DFT results

Crystal & Space group & Functional & Remark & Result \\
\hline
Zn2GaAl & P4/mmm & r²SCAN & - & Zn 3d contribution to N(EF) in states per eV per Zn atom 0.013; Ga 4s contribution to N(EF) in states per eV per Ga atom 0.093; Ga 4p contribution to N(EF) in states per eV per Ga atom 0.30; Al 3p contribution to N(EF) in states per eV per Al atom 0.26 \\
Ba2InO & Cmcm & r²SCAN+rVV10 & elastically unstable & C11 37.1 GPa; C12 20.0 GPa; C13 17.4 GPa; C22 79.1 GPa; C23 23.8 GPa; C33 87.2 GPa \\
Mg8Rh2Au & C2/m & r²SCAN & - & ρλ product along the least favorable axis 16.3 ×10⁻¹⁶ Ω m² \\
MgInF6 & Fm-3m & r²SCAN & - & formation energy -2.7 eV/atom \\
BaAuSi & P2_13 & r²SCAN & - & optical reflectivity R at 450 nm 41 %; optical reflectivity R at 550 nm 42 %; optical reflectivity R at 633 nm 42 %; optical reflectivity R at 650 nm 42 % \\
C11H8ClN3O & P-1 & r²SCAN+rVV10 & - & H–N nearest-neighbor distance 1.02 Å; C–H nearest-neighbor distance 1.08 Å; C–O nearest-neighbor distance 1.23 Å; C–N nearest-neighbor distance 1.33 Å; C–C nearest-neighbor distance 1.39 Å; C–Cl nearest-neighbor distance 1.74 Å \\
Sr2CuTeS5 & Cmc21 & r²SCAN & - & volumetric mass density 4.16 g/cc \\
Ti2Nb4Mo3 & P-3m1 & r²SCAN & - & plasma energy ħω_p 4.75 eV; Fermi-surface rms average of vF 3.41 ×10⁵ m/s; product of electrical resistivity ρ and carrier mean free path λ 8.24 ×10⁻¹⁶ Ω m²; minimum plasma frequency 4.71 eV; largest principal value of ωp 4.77 eV; product of resistivity and electron mean free path along the most favourable axis 8.02 ×10⁻¹⁶ Ω m² \\